DFT results

Within r2SCAN + spin-orbit coupling, C6H6O4 (P2_1/m, monoclinic) is found to have an energy separation of the spin-split valence bands of 0.00 meV, a coefficient α of the SOC-induced valence-band spin splitting of 0.00 eV Å, a SOC-induced conduction-band spin splitting of 0.00 meV and a conduction-band spin-splitting coefficient α of 0.00 eV Å.
FePd8Ga2 (C2/m) was studied in DFT (r2SCAN), where its average Bader charge of Fe equals 0.82 e, its average Bader charge of Pd equals -0.28 e and its average Bader charge of Ga equals 0.71 e.
Within r2SCAN+rVV10, MnPd2Te6 (C2/m, monoclinic) is found to have a Mn-projected spin moment magnitude from a calculation with spin-orbit coupling of 3.67 μB and a net μ_spin (SOC) of 3.44 μB per formula unit.
Y4MgPt (F-43m, cubic) was studied in DFT (r2SCAN), where its normalized volume derivative of the magnetic moment, (V/M)(dM/dV) equals 10.9 and its hydrostatic bulk modulus equals 55.4 GPa.
RhIrCuGa (F-43m, cubic) was studied in DFT (r2SCAN), where its optical dielectric constant (real part, 633 nm) equals -0.98 and its ε2 at 633 nm equals 18.
La2ScMg3 (P4/mmm) was studied in DFT (r2SCAN), where its unscreened plasma frequency equals 2.59 eV, its vF,rms equals 2.81 ×10⁵ m/s, its resistivity–mean free path product (ρλ) equals 23.3 ×10⁻¹⁶ Ω m², its minimum plasma energy ħω_p equals 2.17 eV, its largest principal plasma frequency equals 2.77 eV and its ρ0λ along the best axis equals 20.3 ×10⁻¹⁶ Ω m².
The 99Ru nuclear gamma resonance (NGR) spectrum of CaRu2Ga2B (P4/mmm, tetragonal) was studied in DFT (r2SCAN), where its isomer shift at Ru nuclei with respect to a metallic Ru absorber equals -0.34 mm/s, its e²qQ for Ru equals 0.62 mm/s, its electric field gradient Vzz at Ru equals 8.01 ×10²¹ V/m² and its (Vxx − Vyy)/Vzz at the Ru site equals 0.86.
Y2GeSi (P21/m) was studied in DFT (r2SCAN), where its avg. Bader vol. (Y) equals 16.9 Å³, its avg. Bader vol. (Ge) equals 27.8 Å³ and its avg. Bader vol. (Si) equals 27.3 Å³.
Within r2SCAN+rVV10, Ba6Sb2N (Cmce, orthorhombic) is found to have an average volume per atom of 40.6 Å³ per atom.
C16H10CdCl2N10S2 (P-1) was studied in r2SCAN+rVV10 shifted to the HSE06 gap, where its refractive index at 589 nm in a direction 30° from the b axis equals 1.57, its refractive index at 589 nm nearly normal to the ab plane equals 1.95 and its refractive index at 589 nm in a direction 31° from the a axis equals 2.07.
Y2CuSe (Cmcm, orthorhombic) was studied in DFT (r2SCAN), where its electric field gradient Vzz at Cu equals -4.84 ×10²¹ V/m², its (Vxx − Vyy)/Vzz at the Cu site equals 0.52, its magnitude of e²qQ/h at the Cu site equals 25.7 MHz, its highest pure quadrupole resonance frequency of copper equals 13.4 MHz, its electric field gradient Vzz at Se equals 1.05 ×10²¹ V/m² and its (Vxx − Vyy)/Vzz at the Se site equals 0.26.
Within r2SCAN+U, Eu2YbWO6 (C2/m, monoclinic) is found to have a Js of 1.19 T and a spin polarization P at the Fermi energy of 100 %.
Within DFT (r2SCAN), LaCu(SO4)2 (P-3m1, trigonal) is found to have an electron density-of-states effective mass of 48 m0, a conduction-band effective DOS at room temperature of 8.3e+21 cm^-3, a ΔE to next CB of 0.01 eV, a hole effective mass of 48 m0, a hole DOS effective mass of 42 m0 and an effective density of states in the valence band at room temperature of 6.8e+21 cm^-3.
Within DFT (r2SCAN), Ti3TaRh4 (Pmma) is found to have an average Bader charge of Ti of 1.43 e, an average Bader charge of Ta of 1.19 e and an average Bader charge of Rh of -1.37 e.
Ti2MnFe (P4/mmm) was studied in DFT (r2SCAN), where its average interband ε₂ between 800 and 2500 nm equals 30.
Pd4Pt3Ga (C2/m, monoclinic) was studied in DFT (r2SCAN) (remark: metallic, and in good metals electrons carry most of the heat), where its ratio of bulk modulus to shear modulus equals 4.59, its longitudinal wave velocity equals 4.27 km/s, its sound velocity vT (shear mode) equals 1.76 km/s, its mean sound speed equals 1.99 km/s, its T_Debye equals 240 K and its amorphous limit of the lattice thermal conductivity equals 0.71 W m⁻¹ K⁻¹.
Within DFT (r2SCAN), LiPd2AgH2 (Cmmm, orthorhombic) is found to have an optical dielectric constant (real part, 633 nm) of 3.1 and an ε2 at 633 nm of 12.
LaOs4B4 (P4_2/n, tetragonal) was studied in DFT (r2SCAN) (remark: metallic, and in good metals electrons carry most of the heat), where its ratio of bulk modulus to shear modulus equals 2.22, its longitudinal wave velocity equals 5.63 km/s, its sound velocity vT (shear mode) equals 2.99 km/s, its mean sound speed equals 3.34 km/s, its T_Debye equals 423 K and its amorphous limit of the lattice thermal conductivity equals 1.2 W m⁻¹ K⁻¹.
Within GW (G₀W₀@r2SCAN), Zn2InPN4 (Pmn2_1, orthorhombic) is found to have a calculated E_gap of 2.98 eV.
Zr4InC2 (R-3m, rhombohedral) was studied in DFT (r2SCAN), where its reflectance trough wavelength equals 510 nm and its dip reflectivity R_dip equals 42 %.
Pt5Ge2 (P4/mmm, tetragonal) was studied in DFT (r2SCAN), where its elastic stiffness C11 equals 282 GPa, its elastic stiffness C12 equals 207 GPa, its elastic stiffness C13 equals 171 GPa, its elastic stiffness C33 equals 282 GPa, its elastic stiffness C44 equals 75.9 GPa and its elastic stiffness C66 equals 113 GPa.
Within DFT (r2SCAN), RhPt3 (Pmmm, orthorhombic) is found to have a site-averaged Rh spin moment (incl. induced contributions) of 0.98 μB.
C12H10Cl2N2S2 (P2_1/c, monoclinic) was studied in r2SCAN + spin-orbit coupling, where its energy separation of the spin-split valence bands equals 0.00 meV, its coefficient α of the SOC-induced valence-band spin splitting equals 0.00 eV Å, its SOC-induced conduction-band spin splitting equals 0.00 meV and its conduction-band spin-splitting coefficient α equals 0.00 eV Å.
Li4ScCrO6 (C2, monoclinic) was studied in r2SCAN+U, where its effective density of states in the valence band at room temperature equals 8.3e+20 cm^-3, its valence-band separation Ev1 − Ev2 within the VBM spin channel equals 0.42 eV and its energy offset to the valence-band maximum of the other spin channel equals 0.46 eV.
Ca2GaSi (Amm2, orthorhombic) was studied in DFT (r2SCAN), where its B0 equals 49 GPa.
Within DFT (r2SCAN), Mn3Ga2Al (Cmmm, orthorhombic) is found to have an unscreened plasma frequency of 3.54 eV, a vF,rms of 4.36 ×10⁵ m/s, a resistivity–mean free path product (ρλ) of 18.6 ×10⁻¹⁶ Ω m², a minimum plasma energy ħω_p of 2.84 eV, a largest principal plasma frequency of 4.55 eV and a ρ0λ along the best axis of 11.6 ×10⁻¹⁶ Ω m².
FeV2Se4 (C2/m, monoclinic) was studied in DFT (r2SCAN), where its maximum sphere-projected spin moment equals 3.48 μB.
Ba2Hg3Pd7O14 (C2/m) was studied in DFT (r2SCAN) (remark: metallic, and in good metals electrons carry most of the heat), where its ratio of bulk modulus to shear modulus equals 2.89, its longitudinal wave velocity equals 4.26 km/s, its sound velocity vT (shear mode) equals 2.07 km/s, its mean sound speed equals 2.33 km/s, its T_Debye equals 287 K and its amorphous limit of the lattice thermal conductivity equals 0.80 W m⁻¹ K⁻¹.
Within DFT (r2SCAN), HfPd7As2 (I4/mmm, tetragonal) is found to have an unscreened Drude plasma frequency ħω_p of 3.83 eV, a minimum Drude plasma frequency over polarization directions of 3.20 eV, a total solar absorptance of an opaque surface of 45 %, a luminous transmittance of a 10 nm thick film of 19 %, a width of the hyperbolic region of 0.00 eV and an average interband ε₂ between 800 and 2500 nm of 20.
Within DFT (r2SCAN), AcAsO (Cmcm, orthorhombic) is found to have an optical dielectric constant (real part, 633 nm) of 3.2 and an ε2 at 633 nm of 0.67.
SmRhZn (Pnma, orthorhombic) was studied in DFT (r2SCAN), where its avg. Bader vol. (Sm) equals 18.4 Å³, its avg. Bader vol. (Rh) equals 23.5 Å³ and its avg. Bader vol. (Zn) equals 16.0 Å³.
Within DFT (r2SCAN), La2Rh3Sb2 (I2_13, cubic) is found to have an interband ε2 at 0.5 eV of 50, an interband ε2 at 0.75 eV of 40, an interband ε2 at 1 eV of 30, an interband ε2 at 1.25 eV of 21, an interband ε2 at 1.5 eV of 21 and an interband ε2 at 2 eV of 14.